## GdRu2Si2 in I4/mmm
DFT (r2SCAN) results
formation energy per atom: -0.94 eV per atom

## Cu2O3 in Fdd2, no spin
r²SCAN+U results
formation energy per atom: -0.48 eV per atom

## KMnO(PO4) in Pna21
r²SCAN+U results
remark: the magnetic order is undecided
maximum on-site magnetic moment: 2.55 Bohr magnetons
μ_0M: 0.00 T
energy of the lowest non-ferromagnetic order relative to the ferromagnetic state: 0.0 meV per magnetic atom

## Zn2H2O in I-4m2
QSGW results
minimum direct band gap (QSGW): 6.29 eV

## Li3CuS2 in P42/mcm
hybrid DFT (HSE06) results
calculated band gap: 3.12 eV

## CsGeOF in Pna21, (110)-oriented surface
DFT (r2SCAN) results
surface energy σ: 0.18 J/m2

## LiAgHgSnS4 in I-4
hybrid DFT (HSE06) results
calculated band gap: 1.89 eV

## titanium lead carbide (Ti5PbC4) in P63/mmc
DFT (r2SCAN) results
magnetization M: 0.00 μB per atom